* tetragonal BaScAg2Sb4 (P4mm, tetragonal): PET-OMAD-S (machine-learned potential) min. optical phonon freq. at Γ (imag. as negative) 44.69 cm⁻¹
* tetragonal bismuth (P4/nmm, tetragonal), at 1.5 GPa: PBE min. optical phonon freq. at Γ (imag. as negative) 23.29 cm⁻¹
* PbGeC2 (P-4m2), -2% uniaxial strain along [110]: PBEsol min. optical phonon freq. at Γ (imag. as negative) 133.3 cm⁻¹
* cubic Cd3ZnS4 (P-43m, cubic), at 1.5 GPa: LDA min. optical phonon freq. at Γ (imag. as negative) 52.51 cm⁻¹